Calculated properties

one-shot HSE06 on r2SCAN+rVV10 orbitals and geometries gives a free-standing (010) film of 6 cation layers cut from polar orthorhombic (Pca21) Hf0.5Zr0.5O2 (polar axis c, Hf and Zr in alternate planes, 2×1 cell, bare) (remark: not checked against measurements; the k-mesh can miss a band edge) an ionisation energy (mean of both faces) of 8.84 eV, an average electron affinity (EA) of the top and bottom surfaces of 3.45 eV and a calculated band gap (counting any surface states) of 5.40 eV.
rev-vdW-DF2//r2SCAN+rVV10 predicts that the reaction [C4H11O3P]* + Ru(tmm)(CO)3 → [C4H11O3P]Ru(tmm)(CO)2* + CO (Ru(tmm)(CO)3 = tricarbonyl(trimethylenemethane)ruthenium) at a full inhibitor layer of butylphosphonic acid (bound by BuPO3H2 + OH* → PC4H10O3* + H2O; 4.5 per nm²) on hydroxylated m-ZrO2(-111) with 4.5 bridging OH/nm² (lateral cell area: 1.33 nm²) (remark: not checked against measurements; the reference layer relaxed to a lower form) has a reaction energy to the adsorbed products, relative to the separated reactants of 1.68 eV.
CCSD(T)//ωB97X-D3(BJ) predicts that the gas-phase dissociative electron attachment e⁻ + IrO2(OH)2 → IrO2(OH)⁻ + OH (remark: not checked against measurements; some of this molecule's thresholds have a large triples correction) has a thermochemical threshold at 0 K of -0.63 eV.
scalar-relativistic r2SCAN predicts that an isolated pair of neutral Ar and Cd atoms (lowest electronic state found, the interaction energy over the bare nuclei's repulsion) (remark: not checked against measurements) has a screening function φ(0.25 Å) of 0.182, a screening function φ(0.3 Å) of 0.146, a screening function φ(0.35 Å) of 0.116, a screening function φ(0.4 Å) of 0.0931, a screening function φ(0.5 Å) of 0.0626 and a screening function φ(0.6 Å) of 0.0442.
r2SCAN + T-matrix and Boltzmann transport gives O on N's site in beta-Si3N4 (P63/m) (2c (on the threefold axis) N site, charge -1, no free-carrier scattering, 1e20 defects/cm³, averaged over directions) (remark: this method missed its lab check on dopants that give free carriers; the defect's scattering is probably a little low; this method makes the pure crystal's conductivity far too high) a LTC at room temperature with a 20 nm boundary MFP of 17.8 W/mK, a LTC at room temperature with a 100 nm boundary MFP of 36.2 W/mK and a LTC at room temperature with a 1000 nm boundary MFP of 71.5 W/mK.
RPBE gives hydrogen as an impurity at the asymmetrical 70° (10 -6 -4 1)//(8 -6 -2 -9) boundary in h.c.p. ruthenium (lowest-energy structure located, 3.97 solutes per nm²) (remark: not checked against measurements) a segregation energy from its most stable site in bulk Ru, mean per solute atom (negative if bound) of -0.33 eV.
harmonic transition-state theory on RPBE//rev-vdW-DF2 predicts that the reaction Al(CH3CH(CH2)CH3)I* → AlI* + CH3CH(CH2)CH3* on Al-terminated Al3Ti(110) has a log10 of the rate constant of the forward reaction in s⁻¹ at 200 °C of 6.4, a log10 of the rate constant of the forward reaction in s⁻¹ at 300 °C of 7.4, a log10 of the rate constant of the forward reaction in s⁻¹ at 400 °C of 8.2 and a log10 of the reverse reaction rate per site in s⁻¹ at unit coverages and 300 °C of 10.4.
HSE predicts that S_Si in silicon (Si) (charge +1, spin 1/2, about C3v symmetry, nucleus: Si with 3 Si at 2.35 Å and 1 S at 2.45 Å, with the most spin, mean of 3 alike) (remark: the isotropic part lacks core polarization) has a ²⁹Si HFC Axx (principal value of smallest magnitude) of -15.0 MHz, a ²⁹Si A-tensor principal component of second-largest magnitude of -15.0 MHz and a ²⁹Si HF tensor principal value Aii (largest in magnitude) of -52.4 MHz.
PBEsol on r2SCAN geometries predicts that dissolved Cu in Mo2N (I41/amd) (rich limits set by the pure elements or spontaneous vacancies, ignoring other compounds) (remark: not checked against measurements; the host's order may not be its lowest; the perfect host can distort, which makes this less sure; a lower, rearranged form of the interstitial may be missing; this route is in doubt) has an equilibrium activation energy for diffusion by the interstitial mechanism, relative to its most stable site (Mo-rich limit) of 4.88 eV and an equilibrium activation energy for diffusion by the interstitial mechanism, relative to its most stable site (N-rich limit) of 5.18 eV.
r2SCAN+rVV10 gives Sn-substituted anatase TiO2 (1 Sn on Ti sites per 8 formula units) (fully relaxed, space group P-42m) (remark: not checked against measurements) an average bond length dav of Ti of 1.949 Å, a shortest nearest-neighbour bond length at Ti sites of 1.904 Å, an effective coordination number of Ti of 5.9, a max. Ti displacement from ideal site of 0.07 Å, an average bond length dav of Sn of 2.032 Å and a shortest nearest-neighbour bond length at Sn sites of 2.014 Å.
r2SCAN on HSE06 geometries predicts that a nearest-neighbor F_O–N_O pair in monoclinic hafnium oxide (charge +1, spin 1/2, on the O site with 3 Hf at a mean 2.08 Å and the O site with 3 Hf at a mean 2.08 Å, about C1 symmetry, nucleus: F with 3 Hf at 2.17 to 2.28 Å and 1 O at 2.48 Å, part of the defect, 2.76 Å from the atom with the most spin) (remark: this charge is never the stable one; in a test radical the isotropic part was over 25% off the all-electron value) has an a_iso(¹⁹F) of 21.5 MHz and an anisotropic ¹⁹F hyperfine constant b (A∥ = a + 2b) of 13.2 MHz.
rev-vdW-DF2 gives the reaction Ta(C2H5)Br4* + H* → TaBr4* + C2H6* on Al-terminated Al3Ta(110) (remark: this method puts whole depositions too far uphill) a reaction energy with each species adsorbed separately of -1.59 eV.
ωB97M-V//PBE0-D3(BJ) predicts that the gas-phase reaction CH3NCHC(CH2)OH → CH2CCHNCH2 + H2O (remark: not checked against measurements) has a heat of reaction, ΔH, at 298 K of 150.1 kJ/mol.
LC-ωPBE-D3(BJ)/SMD//B3LYP-D4 gives the aqueous cleavage of the Si-N bond of SiF3-N(SiH3)2 (a cluster model of silicon nitride) by HF with acetic acid (3 further explicit waters, etchant at 1 mol/L, its parts already together, an alternative to the lowest path found, associative path) (remark: this method missed its lab check; ωB97M-V's Si-N barriers are far below those from measured etch rates) a largest free energy barrier at 25 °C measured from the reactants or any preceding minimum of 45.7 kJ/mol.
r2SCAN+rVV10 gives the reaction Si-O + HF → Si-F + H-O of one molecule with one Si-O bond in organosilicate glass (SiCOH) with CH3/Si = 2/3 (Si27C18O45H54 model) (one bond chosen for a low TS, 1.64 Å long, coordination 3 O + 1 C at the attacked Si and 2 Si at the leaving O, angle at that O 127°) (remark: barely checked against measurements; the glass is a bond-switching model; probably about 0.2 eV too low, to judge by coupled cluster on molecules) a transition-state energy relative to the gas-phase molecule and pristine glass of 0.59 eV and an energy barrier relative to the most stable pre-reaction complex at the bond of 1.03 eV.
PBE0-D3(BJ) on r2SCAN+rVV10 geometries predicts that one CO molecule in amorphous Si40C44H60 (SiC:H, [H] = 42 at.%) (permeation bottleneck of one glass cell, within a ring comprising 9 silicon and 9 carbon atoms, nearest atom of the undisturbed matrix 1.53 Å from the centre, shortest contact 1.86 Å, C to H) (remark: not checked against measurements; the glass is a bond-switching model; for the intact gas, which may also react with the glass; a lower path may be missing) has an activation energy for permeation, from the gas phase to the top of the easiest path through the glass of 1.78 eV and a diffusion activation energy ED (maximum along the most favourable pathway through the glass, measured from the most stable site) of 1.83 eV.
r2SCAN-D4//PBE0-D3(BJ) gives the gas-phase reaction SiHMe(OEt)2 → SiHMe(OH)(OEt) + C2H4 (remark: not checked against measurements) an enthalpy of activation at 298 K (one step) of 242.9 kJ/mol.
DD-PBE0 on HSE06 geometries gives a nearest-neighbor Cu_Zn–V_O pair in zinc oxide (ZnO) (charge +2, spin 1/2, about Cs symmetry, nucleus: Zn with 4 O at 1.95 to 1.97 Å, 3.33 Å from the atom with the most spin, mean of 2 alike) a ⁶⁷Zn quadrupolar coupling constant CQ of -4.58 MHz and a Voronoi spin population of the atom of 0.000 electrons.
transition-state theory on rev-vdW-DF2//r2SCAN+rVV10 (no better than guessing on published processes) predicts that the initial uptake of bis(tert-butylimido)bis(dimethylamido)molybdenum after the inhibitor 3-hexyne (100 Pa; a full layer wherever it stays) on bare TiN(100) versus amorphous SiO2 with 4.1 OH per nm² (p_precursor = 10 Pa) (remark: this method missed its lab check on sticking probabilities; first steps on ideal surfaces, not a film's selectivity; one patch of a glass that a learned potential made; the slab has a lower form; this approach missed its lab check on selectivity; uptake on SiO2 may be too high; uptake on TiN(100) is rough) has a log₁₀(r(TiN(100))/r(SiO2)), T = 150 °C of 0.0 and a log₁₀(r(TiN(100))/r(SiO2)), T = 250 °C of 0.0.
r²SCAN predicts that an extra Ga atom in amorphous Al2O3 (charge +2, Fermi level at mid-gap, mean over cells' lowest sites) (remark: not checked against measurements; a learned potential made the glass) has a solution energy relative to bulk Ga of 1.67 eV and a solution energy referenced to the isolated Ga atom of -1.17 eV.
GGA-PBEsol predicts that B2 IrAl (Pm-3m) (structure optimized with r2SCAN) has a ballistic conductance per unit area across the (001) plane of 0.343 ×10¹⁵ S/m², a ballistic conductance per unit area across the (110) plane of 0.323 ×10¹⁵ S/m² and a ballistic conductance per unit area across the (111) plane of 0.326 ×10¹⁵ S/m².
RPBE on rescaled r2SCAN geometries predicts that a freestanding 1.1 nm (111) film of rhodium (Rh) (Fm-3m) (slab of 5 atomic layers, ordered N adlayer (8 atoms/nm²) on the top surface) (remark: this method missed its lab check on elements' work functions) has an average work function of the top and bottom surfaces of 5.42 eV.
RPA@PBEsol//r2SCAN+rVV10 predicts that NH3 adsorbed at the hydroxylated (001) surface of anatase TiO2, with a terminal OH density of 4.7 nm⁻² (adsorbed as the whole molecule, 0.78 per square nanometre) (remark: not checked against measurements; the real surface's reconstruction is left out; at best metastable, as a reacted form is lower in r2SCAN+rVV10) has an adsorption energy, defined as E(adsorbate/surface) − E(surface) − E(free adsorbate) of -0.76 eV.
GGA-PBEsol gives the Al vacancy on Al-terminated θ-CuAl2(211) (bulk-truncated surface, most stable termination) (remark: not checked against measurements; this ideal face wouldn't be stable in equilibrium) an effective formation energy at 300 °C relative to the stoichiometric bulk crystal of 0.42 eV.